Calculated properties

1. Ba1 Ca1 Sn2 (space group #59): r2SCAN meta-GGA shear modulus 20 GPa, Young's modulus 50 GPa
2. Mn1 O4 Ti1 (space group #14): r2SCAN+U shear modulus 123 GPa, Young's modulus 315 GPa
3. Ac1 Ge1 Pb1 (space group #63): r2SCAN meta-GGA shear modulus 25 GPa, Young's modulus 64 GPa
4. Nb2 S6 Zr1 (space group #193): r2SCAN+rVV10 shear modulus 29 GPa, Young's modulus 71 GPa
5. Be2 Ni1 Pt1 (space group #225): r2SCAN meta-GGA shear modulus 69 GPa, Young's modulus 187 GPa
6. ScZrN2 (space group I41/amd): r2SCAN meta-GGA shear modulus 179 GPa, Young's modulus 429 GPa
7. C3 K5 N6 Tl1 (space group #1): r2SCAN meta-GGA shear modulus 12 GPa, Young's modulus 31 GPa
8. MnCr6Hf4VO32 (space group Cm): r2SCAN+rVV10 shear modulus 30 GPa, Young's modulus 68 GPa
9. Ac2 Cu1 O4 (space group #129): r2SCAN meta-GGA shear modulus 62 GPa, Young's modulus 161 GPa
10. Al1 Mn10 N20 Si9 (space group #1): r2SCAN meta-GGA shear modulus 98 GPa, Young's modulus 251 GPa
11. Au1 Gd3 O6 (space group #2): r2SCAN meta-GGA shear modulus 62 GPa, Young's modulus 162 GPa
12. Pd5 S2 (space group #15): r2SCAN meta-GGA shear modulus 26 GPa, Young's modulus 73 GPa